DFT results

Ga3 Mg3 Pd1 Pt2 (space group #157) was studied in r²SCAN, where its lattice parameter a equals 6.947 Å and its c equals 3.601 Å.
Within HSE, Rb substituting for Sr in Sr2SnO4 (space group Cmce) (1 in 8) is found to have a lattice parameter a of 5.768 Å, a b of 12.59 Å, a c of 5.817 Å, an average distance from the dopant site to its 8 nearest neighbors of 2.917 Å and a volume change per atom of 1.904 %.
Within r²SCAN, Y-site Lu in Au2 Rh1 Y1 (space group #123) (1 out of 8) is found to have a lattice parameter a of 4.078 Å, a c of 4.338 Å, an average distance from the dopant site to its 12 nearest neighbors of 2.927 Å and a volume change per atom of -0.418 %.
Within HSE06+D3, Bi1 In2 Sb3 Te9 (space group #8) is found to have a lattice parameter a of 20.66 Å, a b of 4.268 Å, a c of 14.08 Å, a ρ_calc of 6.714 g/cc, an average nearest-neighbour interatomic distance of 2.966 Å and an interaxial angle β in the conventional cell of 128.9 deg.
W-site Sc in Ba2 O5 W1 (space group #62) (1 out of 4) was studied in HSE, where its lattice parameter a equals 7.590 Å, its b equals 5.744 Å, its c equals 11.50 Å, its average distance from the dopant site to its 6 nearest neighbors equals 2.061 Å and its volume change per atom equals 2.003 %.
Al1 Cd1 Cu1 Te3 (space group #8) was studied in r²SCAN, where its lattice parameter a equals 14.53 Å, its b equals 4.366 Å and its c equals 6.241 Å.
Within r²SCAN, Mo1 Ti5 Zn4 (space group #123) is found to have a lattice parameter a of 3.175 Å, a c of 15.31 Å, a ρ_calc of 6.420 g/cc, an average nearest-neighbour interatomic distance of 2.707 Å and a shortest interatomic contact of 2.682 Å.
Within r2SCAN+D3(BJ), Hf2 Se4 Ta1 Te2 (space group #156) is found to have a lattice parameter a of 3.732 Å and a c of 19.28 Å.
Within r²SCAN, FePt6Pd (space group P4/mmm) is found to have a lattice parameter a of 3.919 Å and a c of 7.782 Å.
Within r²SCAN, Zn-site Al (site 3 of 6) in Se1 Te5 Zn6 (space group #8) (1 out of 18) is found to have a lattice parameter a of 15.86 Å, a b of 4.304 Å, a c of 10.16 Å, an average distance from the dopant site to its 4 nearest neighbors of 2.602 Å and a volume change per atom of 1.030 %.
Within r²SCAN, Al1 Cr3 Fe1 Mg1 O8 (space group #160) (remark: not the ground state) is found to have a lattice parameter a of 5.895 Å and a c of 14.25 Å.
MgPd2Cu (space group P4/mmm) was studied in r²SCAN, where its lattice parameter a equals 4.192 Å and its c equals 3.238 Å.
Within r²SCAN, C3 Ga2 Hf8 N3 (space group #164) is found to have a lattice parameter a of 3.258 Å and a c of 24.25 Å.
Within r²SCAN, Sn substituting for Nb in beta-Nb2C (space group P-31m) (1 in 18) is found to have a lattice parameter a of 5.455 Å, a c of 4.960 Å, an average distance from the dopant site to its 3 nearest neighbors of 2.389 Å and a volume change per atom of 0.819 %.
Au substituting for Ag (4-fold site) in LaAg2Al2 (space group Cmme) (1 in 12) was studied in r²SCAN, where its lattice parameter a equals 6.293 Å, its b equals 6.333 Å, its c equals 10.70 Å, its average distance from the dopant site to its 4 nearest neighbors equals 2.583 Å and its volume change per atom equals -0.188 %.
Within r²SCAN, Al2 Cu1 P1 Se2 (space group #22) is found to have a lattice parameter a of 5.507 Å, a b of 5.508 Å, a c of 16.77 Å, a ρ_calc of 4.000 g/cc, an average nearest-neighbour interatomic distance of 2.388 Å and an average nearest-neighbor distance around P (CN = 4) of 2.370 Å.
Within r²SCAN, Al substituting for B in a sheet of BSe (1 in 32) is found to have a lattice parameter a of 3.260 Å, a thickness d from the bottommost to the topmost atom of 3.833 Å, a ⟨dNN⟩ at the dopant site of 2.039 Å and a relative variation of the area per atom of 1.037 %.
Within r²SCAN, Ti substituting for Si in B20 NiSi (space group P213) (1 in 16) is found to have a lattice parameter a of 4.485 Å, an average distance from the dopant site to its 7 nearest neighbors of 2.578 Å and a volume change per atom of 1.298 %.
Within r²SCAN, Ge-site Al (next to 4 Co, 1 Pd and 4 Pt) in Co2 Ge2 Pd1 Pt1 (space group #99) (1 out of 8) is found to have a lattice parameter a of 3.606 Å, a c of 6.294 Å, an average distance from the dopant site to its 9 nearest neighbors of 2.497 Å and a volume change per atom of 0.218 %.
Al-site Cd (next to 6 Al, 6 Cu and 2 Ni) in Al5 Cu2 Ir2 Ni1 (space group #38) (1 out of 20) was studied in r²SCAN, where its lattice parameter a equals 2.956 Å, its b equals 4.199 Å, its c equals 21.04 Å, its average distance from the dopant site to its 14 nearest neighbors equals 2.784 Å and its volume change per atom equals 0.953 %.
Ga-site Zr (4-fold site) in beta-Ga2O3 (space group #12) (1 out of 12) was studied in r²SCAN, where its lattice parameter a equals 12.36 Å, its b equals 3.092 Å, its c equals 5.924 Å, its average distance from the dopant site to its 4 nearest neighbors equals 1.968 Å and its volume change per atom equals 4.488 %.
Within r²SCAN, TiAl2 (space group Pmmn) is found to have a lattice parameter a of 3.084 Å, a b of 3.767 Å, a c of 8.454 Å, a ρ_calc of 3.444 g/cc, an average nearest-neighbour interatomic distance of 2.799 Å and a shortest interatomic contact of 2.797 Å. In experiments on TiAl2 (I41/amd), the density is 3.512 g/cm³ (X-ray density).
Within r²SCAN, Co8 Rh1 Ti3 (space group #10) (remark: doubtful: two programs disagree under PBEsol) is found to have a lattice parameter a of 5.162 Å, a c of 8.068 Å and an average nearest-neighbour interatomic distance of 2.523 Å.
Sc-site Zr (8-fold site) in Ir1 Pt2 Sc4 Zn1 (space group #166) (1 out of 16) was studied in r²SCAN, where its lattice parameter a equals 4.635 Å, its c equals 22.77 Å, its average distance from the dopant site to its 8 nearest neighbors equals 2.817 Å and its volume change per atom equals 0.531 %.